Computed values

C₁₀H₁₆Cl₂N₄O₈ [#2] was studied in r2SCAN+rVV10, where its single-crystal elastic constant C44 equals 7.5 GPa, its single-crystal elastic constant C55 equals 12.6 GPa, its single-crystal elastic constant C66 equals 10.8 GPa, its single-crystal elastic constant C14 equals 2.2 GPa, its single-crystal elastic constant C15 equals -3.6 GPa and its single-crystal elastic constant C16 equals -4.5 GPa.
Within DFT (r2SCAN), Al₄InPd₅ [#123] is found to have a CIE 1976 lightness of 70, a color coordinate a* of 22, a CIE 1976 b* coordinate of 6 and a chroma (C*ab) of 23.